Formula, System, Functional, Remark, Result
bare TiN(100), "reaction RuCpEt(CO)2 → Ru(C5H5)(CO)2* + Et* (RuCpEt(CO)2 = dicarbonyl(cyclopentadienyl)(ethyl)ruthenium) at a full inhibitor layer of bis(dimethylamino)dimethylsilane (bound by SiMe2(NMe2)2 → SiC4H12N* + C2H6N*; 1.1 per nm²), 1.78 nm² cell, gas at 10 Pa", transition-state theory on rev-vdW-DF2//r²SCAN+rVV10, "not checked against measurements; its electronic state is in doubt; other bonds change too; the inhibitors move aside, over an unknown barrier; the product can fall back, so it assumes a further step that takes 1 s; with estimated vibrations", "log10(net TOF / s⁻¹) at 150 °C, without competing reactions -13.4; log10(net TOF / s⁻¹) at 250 °C, without competing reactions -13.7; log10(net TOF / s⁻¹) at 350 °C, without competing reactions -13.8"
pristine Ru(0001), "reaction TaCl5 → TaCl4* + Cl* at a full inhibitor layer of butanethiol (bound by BuSH → C4H9S* + ½ H2; 5.7 per nm²), 1.57 nm² surface unit cell, gas-phase pressure of 10 Pa", transition-state theory on r²SCAN+rVV10, "not checked against measurements; an unconfirmed saddle; the inhibitors move aside, over an unknown barrier; the product can fall back, so it assumes a further step that takes 1 s; with estimated vibrations", "log10(net TOF / s⁻¹) at 250 °C, without competing reactions -22.8; log10(net TOF / s⁻¹) at 400 °C, without competing reactions -20.8; log10(net TOF / s⁻¹) at 550 °C, without competing reactions -19.5"
a-SiO₂ (4.1 OH/nm²), "reaction O-H* + Co(iPr-amd)2 → O-Co(iPr-amd)* + HiPr-amd (Co(iPr-amd)2 = bis(N,N'-diisopropylacetamidinato)cobalt) at a full inhibitor layer of (dimethylamino)trimethylsilane (bound by SiMe3(NMe2) + H* → SiC3H9* + C2H7N; 2.8 per nm²), less one molecule per cell,, 1.45 nm² surface unit cell, gas-phase pressure of 10 Pa", transition-state theory on ωB97M-V//r²SCAN+rVV10, not checked against measurements; one patch of a glass that a learned potential made; the slab has a lower form; with estimated vibrations, "log10(net TOF / s⁻¹) at 150 °C, without competing reactions 1.6; log10(net TOF / s⁻¹) at 250 °C, without competing reactions 0.5; log10(net TOF / s⁻¹) at 350 °C, without competing reactions -0.4"
a-HfO₂ (6.7 OH/nm²), "reaction Hf(NMe2)4 → HfC8H24N4(H)* (in which the surface's O-H bond parts, with what it took from the surface in brackets; Hf(NMe2)4 = tetrakis(dimethylamido)hafnium) at a full inhibitor layer of (dimethylamino)dimethyl(3,3,3-trifluoropropyl)silane (bound by SiMe2(C2H4CF3)(NMe2) + H* → SiC5H10F3* + C2H7N; 1.7 per nm²), 1.19 nm² surface unit cell, gas-phase pressure of 10 Pa", transition-state theory on r²SCAN+rVV10, "not checked against measurements; a product has no bond to the surface, and might desorb; one patch of a glass that a learned potential made; the product can fall back, so it assumes a further step that takes 1 s; with estimated vibrations", "log10(net TOF / s⁻¹) at 150 °C, without competing reactions -19.1; log10(net TOF / s⁻¹) at 250 °C, without competing reactions -19.4; log10(net TOF / s⁻¹) at 350 °C, without competing reactions -19.6"
bare NiAl(110), "reaction MoCl5 → MoCl4* + Cl* at a full inhibitor layer of butanethiol (bound by BuSH → C4H9S* + ½ H2; 6.5 per nm²), less one molecule per cell,, 0.92 nm² cell, gas at 10 Pa", transition-state theory on optB88-vdW//r²SCAN+rVV10, "not checked against measurements; each molecule is taken to wait as the bound ion; from a constrained structure, not a true saddle; the adsorbed precursor is ionized, so this holds only at about one per cell; the inhibitors move aside, over an unknown barrier; the product can fall back, so it assumes a further step that takes 1 s; the reference layer relaxed to a lower form; the top may be a constrained point on the way into the layer; with estimated vibrations", "log10(net TOF / s⁻¹) at 250 °C, without competing reactions -10.2; log10(net TOF / s⁻¹) at 400 °C, without competing reactions -9.3; log10(net TOF / s⁻¹) at 550 °C, without competing reactions -10.2"
amorphous Si3N4 with 4.3 NH2 and 4.3 NH per nm², "reaction N-H* + Cu(hfac)2 → N-Cu(hfac)* + Hhfac (Cu(hfac)2 = bis(hexafluoroacetylacetonato)copper), 2.33 nm² cell, gas at 10 Pa", transition-state theory on HSE06-D3(BJ)//r²SCAN+rVV10, "r2SCAN+rVV10 missed its lab check on sticking probabilities; a lower, reacted state exists; an unconfirmed saddle; its edge-sharing tetrahedra may be unusually reactive; one patch of a glass that a learned potential made; the saddle may be that of another motion; the slab has a lower form; with estimated vibrations", "log10(net TOF / s⁻¹) at 150 °C, without competing reactions -5.3; log10(net TOF / s⁻¹) at 250 °C, without competing reactions -2.3; log10(net TOF / s⁻¹) at 350 °C, without competing reactions -2.2; log10(net TOF / s⁻¹) at 450 °C, without competing reactions -2.1"
Si(100)-(2×1) with Cl-Si-Si-Cl surface dimers (one Cl per dimer atom), "reaction RuCp2 → Ru(C5H5)* + C5H5* (opening one of the surface's Si-Si bonds; RuCp2 = bis(cyclopentadienyl)ruthenium), 1.18 nm² surface unit cell, gas-phase pressure of 10 Pa", transition-state theory on rev-vdW-DF2//r²SCAN+rVV10, "this method missed its lab check on sticking probabilities; the product can fall back, so it assumes a further step that takes 1 s; with estimated vibrations", "log10(net TOF / s⁻¹) at 150 °C, without competing reactions -47.8; log10(net TOF / s⁻¹) at 250 °C, without competing reactions -41.2; log10(net TOF / s⁻¹) at 350 °C, without competing reactions -36.7; log10(net TOF / s⁻¹) at 450 °C, without competing reactions -33.4"
"hydroxylated rutile SnO2(110), with 4.7 terminal OH and 4.7 bridging OH per nm²", "reaction O-H* + Ru(tmm)(CO)3 → O-Ru(CO)3(tmm·H)* (Ru(tmm)(CO)3 = tricarbonyl(trimethylenemethane)ruthenium) at a full inhibitor layer of (dimethylamino)trimethylsilane (bound by SiMe3(NMe2) + H* → SiC3H9* + C2H7N; 2.3 per nm²), less one molecule per cell,, 1.29 nm² cell, gas at 10 Pa", transition-state theory on HSE06-D3(BJ)//r²SCAN+rVV10, "not checked against measurements; sensitive to the slab's thickness; the product can fall back, so it assumes a further step that takes 1 s; with estimated vibrations", "log10(net TOF / s⁻¹) at 150 °C, without competing reactions -8.9; log10(net TOF / s⁻¹) at 250 °C, without competing reactions -9.4; log10(net TOF / s⁻¹) at 350 °C, without competing reactions -10.1"
pristine W(110), "reaction [C4H9S]* + Ru(tmm)(CO)3 → [C4H9S]Ru(tmm)(CO)2* + CO (Ru(tmm)(CO)3 = tricarbonyl(trimethylenemethane)ruthenium) at a full inhibitor layer of butanethiol (bound by BuSH → C4H9S* + ½ H2; 6.1 per nm²), 1.48 nm² surface unit cell, gas-phase pressure of 10 Pa", transition-state theory on rev-vdW-DF2//r²SCAN+rVV10, "not checked against measurements; from a constrained structure, not a true saddle; the final products' energy is unknown; with estimated vibrations", "log10(net TOF / s⁻¹) at 150 °C, without competing reactions -102.8; log10(net TOF / s⁻¹) at 250 °C, without competing reactions -83.8; log10(net TOF / s⁻¹) at 350 °C, without competing reactions -70.9"
Ge(100)-(2×1) with H-Ge-Ge-H surface dimers (one H per dimer atom), "reaction Ge-H* + Si2H6 → Ge-SiH3* + SiH4, 1.28 nm² surface unit cell, gas-phase pressure of 10 Pa", transition-state theory on rev-vdW-DF2//r²SCAN+rVV10, this method missed its lab check on sticking probabilities; other bonds change too; with estimated vibrations, "log10(net TOF / s⁻¹) at 150 °C, without competing reactions -15.8; log10(net TOF / s⁻¹) at 250 °C, without competing reactions -12.4; log10(net TOF / s⁻¹) at 350 °C, without competing reactions -10.1; log10(net TOF / s⁻¹) at 450 °C, without competing reactions -8.4"
pristine Co(0001), "reaction Ru(tmm)(CO)3 → C7H5O3Ru* + H* (by C-H scission; Ru(tmm)(CO)3 = tricarbonyl(trimethylenemethane)ruthenium) at a full inhibitor layer of ethanol (bound by EtOH → C2H5O* + ½ H2; 5.4 per nm²), less one molecule per cell,, 1.47 nm² surface unit cell, gas-phase pressure of 10 Pa", transition-state theory on rev-vdW-DF2//r²SCAN+rVV10, "not checked against measurements; assumes that the H is carried off; from a constrained structure, not a true saddle; the inhibitors move aside, over an unknown barrier; the reference layer relaxed to a lower form; the top may be a constrained point on the way into the layer; with estimated vibrations", "log10(net TOF / s⁻¹) at 150 °C, without competing reactions -7.5; log10(net TOF / s⁻¹) at 250 °C, without competing reactions -6.3; log10(net TOF / s⁻¹) at 350 °C, without competing reactions -5.5"
pristine Pt(111), "reaction HfCp(NMe2)3 → C11H22HfN3* + H* (by C-H scission; HfCp(NMe2)3 = (cyclopentadienyl)tris(dimethylamido)hafnium), 1.07 nm² surface unit cell, gas-phase pressure of 10 Pa", transition-state theory on optB88-vdW//r²SCAN+rVV10, r2SCAN+rVV10 missed its lab check on sticking probabilities; its electronic state is in doubt; with estimated vibrations, "log10(net TOF / s⁻¹) at 150 °C, without competing reactions 3.2; log10(net TOF / s⁻¹) at 250 °C, without competing reactions 4.1; log10(net TOF / s⁻¹) at 350 °C, without competing reactions 4.0; log10(net TOF / s⁻¹) at 450 °C, without competing reactions 4.0"
hydrogen-passivated Si₀.₅Ge₀.₅(100)-(2×1) surface with a single H on every dimer atom, "reaction Si-H* + SiH3Cl → Si-Cl* + SiH4, 1.22 nm² surface unit cell, gas-phase pressure of 10 Pa", transition-state theory on HSE06-D3(BJ)//r²SCAN+rVV10, r2SCAN+rVV10 missed its lab check on sticking probabilities; one random arrangement of the alloy; with estimated vibrations, "log10(net TOF / s⁻¹) at 150 °C, without competing reactions -14.7; log10(net TOF / s⁻¹) at 250 °C, without competing reactions -11.6; log10(net TOF / s⁻¹) at 350 °C, without competing reactions -9.5; log10(net TOF / s⁻¹) at 450 °C, without competing reactions -8.0"
"(0001) surface of wurtzite CoO bearing 5.7 bridging OH groups per square nanometre, representing cobalt native oxide", "reaction RuCpEt(CO)2 → C9H9O2Ru* + H* (by C-H scission; RuCpEt(CO)2 = dicarbonyl(cyclopentadienyl)(ethyl)ruthenium), 1.40 nm² surface unit cell, gas-phase pressure of 10 Pa", transition-state theory on optB88-vdW//r²SCAN+rVV10, "r2SCAN+rVV10 missed its lab check on sticking probabilities; a by-product's leaving isn't counted; a lower path may exist; the product can fall back, so it assumes a further step that takes 1 s; this method nearly closes the oxide's gap; with estimated vibrations", "log10(net TOF / s⁻¹) at 150 °C, without competing reactions -8.3; log10(net TOF / s⁻¹) at 250 °C, without competing reactions -9.6; log10(net TOF / s⁻¹) at 350 °C, without competing reactions -10.4; log10(net TOF / s⁻¹) at 450 °C, without competing reactions -11.0"
bare Cu(111), "reaction HfCp2Me2 → Hf(C5H5)2Me* + Me* (HfCp2Me2 = bis(cyclopentadienyl)dimethylhafnium) at a full inhibitor layer of 3-hexyne (bound by hexyne → C6H9* + ½ H2; 2.7 per nm²), 1.48 nm² cell, gas at 10 Pa", transition-state theory on rev-vdW-DF2//r²SCAN+rVV10, "not checked against measurements; a product has no bond to the surface, and might desorb; from a constrained structure, not a true saddle; the inhibitors move aside, over an unknown barrier; the product can fall back, so it assumes a further step that takes 1 s; with estimated vibrations", "log10(net TOF / s⁻¹) at 150 °C, without competing reactions -27.6; log10(net TOF / s⁻¹) at 250 °C, without competing reactions -25.0; log10(net TOF / s⁻¹) at 350 °C, without competing reactions -23.3"
distorted bare cubic TaN(100) surface, "reaction Hf(OiPr)4 → C12H27HfO4* + H* (by C-H scission, on the surface's metal atoms; Hf(OiPr)4 = tetraisopropoxohafnium), 1.54 nm² surface unit cell, gas-phase pressure of 10 Pa", transition-state theory on rev-vdW-DF2//r²SCAN+rVV10, this method missed its lab check on sticking probabilities; a structure isn't fully relaxed; its electronic state is in doubt; the ideal slab's distortion is peculiar to this cell, "log10(net TOF / s⁻¹) at 150 °C, without competing reactions 0.9; log10(net TOF / s⁻¹) at 250 °C, without competing reactions 3.1; log10(net TOF / s⁻¹) at 350 °C, without competing reactions 3.9; log10(net TOF / s⁻¹) at 450 °C, without competing reactions 4.0"
"amorphous MoO₃ slab with a surface OH density of 4.1 per nm², modeling the native oxide on molybdenum", "reaction C6H6N* + H2 → aniline + H* at a full inhibitor layer of aniline (bound by aniline + OH* → C6H6N* + H2O; 2.7 per nm²), 1.46 nm² surface unit cell, gas-phase pressure of 10 Pa", transition-state theory on optB88-vdW//r²SCAN+rVV10, r2SCAN+rVV10 missed its lab check on layers' densities and losses; a lower path may exist; a structure isn't fully relaxed; one patch of a glass that a learned potential made, "log10(net TOF / s⁻¹) at 150 °C, without competing reactions -19.3; log10(net TOF / s⁻¹) at 250 °C, without competing reactions -15.1; log10(net TOF / s⁻¹) at 350 °C, without competing reactions -12.2; log10(net TOF / s⁻¹) at 450 °C, without competing reactions -10.2"
pristine Mo(110), "reaction HfCp2Me2 → HfC6H8* + C5H5* + CH3* (in which further bonds part too; HfCp2Me2 = bis(cyclopentadienyl)dimethylhafnium), 1.12 nm² surface unit cell, gas-phase pressure of 10 Pa", transition-state theory on rev-vdW-DF2//r²SCAN+rVV10, this method missed its lab check on sticking probabilities; a higher saddle may lie on the way; other bonds change too; the adsorbed molecule has a nearly broken bond; the saddle covers only part of the step; with estimated vibrations, "log10(net TOF / s⁻¹) at 150 °C, without competing reactions 4.1; log10(net TOF / s⁻¹) at 250 °C, without competing reactions 4.1; log10(net TOF / s⁻¹) at 350 °C, without competing reactions 4.1; log10(net TOF / s⁻¹) at 450 °C, without competing reactions 4.0"
4H-SiC(0001):H (one Si–H bond per topmost Si), "reaction Si-H* + Hf(OtBu)4 → Si-Hf(OtBu)3* + tBuOH (Hf(OtBu)4 = tetrakis(tert-butoxo)hafnium), 1.56 nm² surface unit cell, gas-phase pressure of 10 Pa", transition-state theory on HSE06-D3(BJ)//r²SCAN+rVV10, "r2SCAN+rVV10 missed its lab check on sticking probabilities; from a constrained structure, not a true saddle; on the hexagonally stacked one of this polytype's two terraces; with estimated vibrations", "log10(net TOF / s⁻¹) at 150 °C, without competing reactions -22.6; log10(net TOF / s⁻¹) at 250 °C, without competing reactions -19.5; log10(net TOF / s⁻¹) at 350 °C, without competing reactions -17.4; log10(net TOF / s⁻¹) at 450 °C, without competing reactions -15.8"
"amorphous Al2O3 with 7.2 OH per nm², carrying the product of O-H* + Ru(acac)2(CO)2 → O-Ru(acac)(CO)2* + Hacac", "reaction Ru(acac)(CO)2* + H2 → RuH(CO)2* + Hacac, 2.22 nm² surface unit cell, gas-phase pressure of 10 Pa", transition-state theory on HSE06-D3(BJ)//r²SCAN+rVV10, not checked against measurements; one patch of a glass that a learned potential made; the slab has a lower form, "log10(net TOF / s⁻¹) at 150 °C, without competing reactions -1.1; log10(net TOF / s⁻¹) at 250 °C, without competing reactions -0.4; log10(net TOF / s⁻¹) at 350 °C, without competing reactions 0.0; log10(net TOF / s⁻¹) at 450 °C, without competing reactions 0.4"
amorphous TiO2 with 4.1 OH per nm², "reaction Ru(acac)2(CO)2 → Ru(acac)(CO)2* + acac* (Ru(acac)2(CO)2 = bis(acetylacetonato)dicarbonylruthenium), 1.46 nm² cell, gas at 10 Pa", transition-state theory on r²SCAN+rVV10, "this method missed its lab check on sticking probabilities; a lower, reacted state exists; one patch of a glass that a learned potential made; the product can fall back, so it assumes a further step that takes 1 s; the saddle may be that of another motion", "log10(net TOF / s⁻¹) at 150 °C, without competing reactions -5.6; log10(net TOF / s⁻¹) at 250 °C, without competing reactions -7.9; log10(net TOF / s⁻¹) at 350 °C, without competing reactions -9.4; log10(net TOF / s⁻¹) at 450 °C, without competing reactions -10.5"
"amorphous WO₃ slab with a surface OH density of 4.1 per nm², modeling the native oxide on tungsten", "reaction [C2H3O2]* + MoCl5 → Cl* + [C2H3O2]MoCl4 at a full inhibitor layer of acetic acid (bound by AcOH + OH* → C2H3O2* + H2O; 3.4 per nm²), 1.46 nm² surface unit cell, gas-phase pressure of 10 Pa", transition-state theory on rev-vdW-DF2//r²SCAN+rVV10, "not checked against measurements; from a constrained structure, not a true saddle; one patch of a glass that a learned potential made; with estimated vibrations", "log10(net TOF / s⁻¹) at 250 °C, without competing reactions -11.2; log10(net TOF / s⁻¹) at 400 °C, without competing reactions -9.0; log10(net TOF / s⁻¹) at 550 °C, without competing reactions -7.6"
hydroxylated (0001) surface of wurtzite ZnO with 5.6 bridging OH groups per nm², "reaction [C4H9S]* + Ru(EtCp)2 → EtCp* + [C4H9S]Ru(EtCp) (Ru(EtCp)2 = bis(ethylcyclopentadienyl)ruthenium) at a full inhibitor layer of butanethiol (bound by BuSH + OH* → C4H9S* + H2O; 5.5 per nm²), less one molecule per cell,, 1.44 nm² surface unit cell, gas-phase pressure of 10 Pa", transition-state theory on rev-vdW-DF2//r²SCAN+rVV10, "not checked against measurements; from a constrained structure, not a true saddle; the final products' energy is unknown; the polar slab has an unscreened field; with estimated vibrations", "log10(net TOF / s⁻¹) at 150 °C, without competing reactions -63.7; log10(net TOF / s⁻¹) at 250 °C, without competing reactions -51.8; log10(net TOF / s⁻¹) at 350 °C, without competing reactions -43.7"